Computed values

| Compound | Space group | Case | Method | Work function φ [eV] |
|---|---|---|---|---|
| ReCoP | Pnma | (010) surface, 3.8 Å film | PW91 | 4.28 |